DFT results

KLaCr₂O₈ in P2₁/c, neutral Vac(O) defect / r2SCAN+U / net moment change per monovacancy (ΔM_vac) 2 μB
ordered In₀.₂₅Ga₀.₇₅Se in P6₃mc, neutral Vac(Se) defect / r2SCAN+rVV10 / net moment change per monovacancy (ΔM_vac) 0.00 μB
chalcopyrite CuGaTe₂, neutral Vac(Cu) defect / r2SCAN / net moment change per monovacancy (ΔM_vac) 0.00 μB
KSrCeBiO₆ in P-1, neutral Vac(Bi) defect / r2SCAN / net moment change per monovacancy (ΔM_vac) 1 μB
Mg₅Ag₃ in I4/mcm, neutral Vac(Mg) defect / r2SCAN / net moment change per monovacancy (ΔM_vac) 0.00 μB
Ta₃Fe₃AlSi₅ in Immm, neutral Vac(Ta) defect / r2SCAN / net moment change per monovacancy (ΔM_vac) 0.05 μB
CoAsS in Pca2₁, neutral Vac(S) defect / r2SCAN / net moment change per monovacancy (ΔM_vac) 0.00 μB
FeAlO(PO₄) in P2₁/c, neutral Vac(O) defect / r2SCAN+U / net moment change per monovacancy (ΔM_vac) 0.00 μB
ordered Cd₀.₂₅Zn₀.₇₅Se in P-43m, neutral Vac(Se) defect / r2SCAN+rVV10 / net moment change per monovacancy (ΔM_vac) 0.00 μB
TiRuSi in Ima2, neutral Vac(Ti) defect / r2SCAN / net moment change per monovacancy (ΔM_vac) 0.00 μB
Ag₂CdGeTe₂Se₂ in C2, neutral Vac(Ag) defect / r2SCAN / net moment change per monovacancy (ΔM_vac) 0.00 μB
ordered Sr₀.₂₅Ca₀.₇₅O in Pm-3m, neutral Vac(O) defect / r2SCAN / net moment change per monovacancy (ΔM_vac) 0.00 μB
Bi3O2S3 in I4/mmm, neutral S vacancy / r2SCAN+D4 / net moment change per monovacancy (ΔM_vac) 0.00 μB
L12 Fe₃Ga, neutral Vac(Fe) defect / r2SCAN / net moment change per monovacancy (ΔM_vac) -1.62 μB
BiCu₂O₄ in I4₁/a, neutral Vac(O) defect / r2SCAN / net moment change per monovacancy (ΔM_vac) 0.00 μB
CdBeS₂ in I-42d, neutral Vac(S) defect / r2SCAN / net moment change per monovacancy (ΔM_vac) 0.00 μB